First-principles data

When ordered Cd0.5Zn0.5Te(113) surface (space group P-4m2, tetragonal) is calculated with r2SCAN+rVV10, the surface energy is 0.5 J/m^2.
When α-cristobalite GeO2(112) surface is calculated with r2SCAN meta-GGA, the surface energy is 1.2 J/m^2.
When the (100) surface of Lu2CdSe4 (space group Fd-3m) is calculated with r2SCAN+rVV10, the surface energy is 0.7 J/m^2.
When ordered Cd0.25Zn0.75Te(100) surface (space group P-43m, cubic) is calculated with r2SCAN+rVV10, the surface energy is 0.5 J/m^2.
We ran r2SCAN meta-GGA on W3La2O12(11-1) surface (space group C2/c, monoclinic) (remark: perhaps lowered by a distortion) and found that its surface energy is 0.6 J/m^2.
We ran r2SCAN meta-GGA on ordered GeTe0.4S1.6(110) surface (space group P-4, tetragonal) (remark: perhaps lowered by a distortion) and found that its surface energy is 0.2 J/m^2.
When Fe2P-type Pt2Ge(20-21) surface is calculated with r2SCAN meta-GGA, the surface energy is 1.2 J/m^2.
When GaTlI4(102) surface (space group P21/c, monoclinic) is calculated with r2SCAN+rVV10 (remark: perhaps lowered by a distortion), the surface energy is 0.1 J/m^2.
When garnet-type Zn3Ca3Te2O12(211) surface is calculated with r2SCAN meta-GGA (remark: may be polar), the surface energy is 1.5 J/m^2.
When Hf2ScCuN4(0001) surface (space group P-3m1, trigonal) is calculated with r2SCAN meta-GGA (remark: may be polar), the surface energy is 2.3 J/m^2.
When BeCu2GeS4(111) surface (space group I-42m, tetragonal) is calculated with r2SCAN meta-GGA (remark: may be polar), the surface energy is 0.6 J/m^2.
We ran r2SCAN meta-GGA on Hf7Ca3C7O3(001) surface (space group P4/mmm, tetragonal) and found that its surface energy is 0.6 J/m^2.
When MgLaBaSbO6(001) surface (space group Pc, monoclinic) is calculated with r2SCAN meta-GGA, the surface energy is 1.3 J/m^2.
When Al23LuB48(0001) surface (space group R-3m, rhombohedral) is calculated with r2SCAN meta-GGA, the surface energy is 1.4 J/m^2.
When the (40-3) surface of Pd5AgAu3In (space group C2/m) is calculated with r2SCAN meta-GGA, the surface energy is 1.2 J/m^2.
When the (120) surface of Li6Cu4MgZn4Si5S20 (space group I-4) is calculated with r2SCAN meta-GGA, the surface energy is 0.6 J/m^2.